Simulation summary

InGaZnO4 (amorphous), O atom (bonded to 1 In, 1 Ga and 1 Zn; 3.91 Å from the defect) at interstitial H (charge -1; as a hydroxyl; nearest metals Zn at 2.2 Å, Ga at 2.4 Å, Ga at 2.6 Å, In at 2.7 Å and Ga at 3.1 Å)
functional: LAK on r²SCAN geometries
remark: such values missed their lab check; a learned potential made the glass; the structure isn't a minimum in HSE06; metals trap two of the electrons, and in HSE06 such forms are almost never as stable as charge +1; includes a lasting rearrangement of the glass
¹⁷O quadrupolar coupling constant C_Q: 4.01 MHz

amorphous In-Ga-Zn oxide (In:Ga:Zn = 1:3:2), O atom (bonded to 3 Ga; 2.53 Å from the defect) at interstitial H (charge -1; as a hydroxyl; nearest metals Zn at 2.3 Å, Ga at 2.4 Å, Ga at 2.4 Å, In at 2.8 Å and In at 3.2 Å)
functional: LAK on r²SCAN geometries
remark: such values missed their lab check; a learned potential made the glass; metals trap two of the electrons, and in HSE06 such forms are almost never as stable as charge +1; includes a lasting rearrangement of the glass
¹⁷O quadrupolar coupling constant C_Q: 3.87 MHz